Within PET-OMat-S (machine-learned potential), Sc5Sb4Se in I4/m is found to have a bulk modulus of 67 GPa.
hcp tin was studied in GGA-PBEsol, where its bulk modulus equals 56 GPa. Measurements on Sn (β, I41/amd) find a bulk modulus of 58.2 GPa (293 K).
Ba2HfO4 in No. 139 was studied in GGA-PBEsol, where its bulk modulus equals 123 GPa.
Within SevenNet-l3i5 (machine-learned potential), Mg4O9Ta2 in No. 143 is found to have a bulk modulus of 78 GPa.